Calculated properties

| Compound | Space group | Functional | Atomic volume [Å³ per atom] |
|---|---|---|---|
| orthorhombic Hf₂ZrTiO₈ | #35 | r2SCAN meta-GGA | 12 |
| tetragonal Sr₂AlO₄ | #139 | GGA-PBEsol | 13 |